DFT results

- Cd2CuInSe4 in I-42m: r2SCAN+rVV10 shear modulus 18 GPa, Young's modulus 49 GPa
- C4Hf4Ta in I4/m: r2SCAN shear modulus 140 GPa, Young's modulus 347 GPa
- As3NaZn4 in R-3m: r2SCAN+rVV10 shear modulus 31 GPa, Young's modulus 77 GPa
- AlAsSZn in Pmn21: r2SCAN shear modulus 40 GPa, Young's modulus 101 GPa
- Nb5Rh in C2/m: r2SCAN shear modulus 67 GPa, Young's modulus 179 GPa
- InN2Zr3 in P63/mmc: r2SCAN shear modulus 103 GPa, Young's modulus 257 GPa
- stillwellite-(Ce) (BCeO5Si): r2SCAN+rVV10 shear modulus 73 GPa, Young's modulus 190 GPa
- ilmenite-type CuO3V in R-3: r2SCAN+U+rVV10 shear modulus 36 GPa, Young's modulus 102 GPa
- Zr2Zn in I4/mmm: PBEsol shear modulus 34 GPa, Young's modulus 93 GPa
- Ba6Sb3O in Cmc21: r2SCAN+rVV10 shear modulus 8 GPa, Young's modulus 21 GPa
- Al2GaTi in I4/mmm: r2SCAN shear modulus 93 GPa, Young's modulus 219 GPa
- Ge3P4 in I-42m: r2SCAN shear modulus 45 GPa, Young's modulus 108 GPa